First-principles data

Task: estimate the r²SCAN result for the (001) surface of Co2Si [Pnma].
Answer: surface energy 2.2 J/m²

Q: What does r2SCAN+rVV10 give for the (100) surface of Sb3O2F5 [P2/c]?
A: The surface energy is 0.3 J/m².

Q: What does r2SCAN+rVV10 give for the (112) LaSb2 surface [Cmce]?
A: The surface energy is 0.8 J/m².

Q: What does r²SCAN give for the (02-21) surface of Dy2SeS [R3m]?
A: The surface energy is 1.1 J/m².

Q: What does RPBE give for the (100) surface of CoNi3Si8 [Pm-3m] (no spin)?
A: The surface energy is 1.5 J/m².

Q: What does r²SCAN give for the (100) Os17Zr54 surface [Immm]?
A: The surface energy is 1.9 J/m².

Task: estimate the r²SCAN result for the (331) ordered RuSn0.0625Si0.9375 surface [Fm-3m].
Answer: surface energy 1.8 J/m²

Q: What does r2SCAN+rVV10 give for the (10-10) cinnabar-type HgSe surface [P3221]?
A: The surface energy is 0.3 J/m².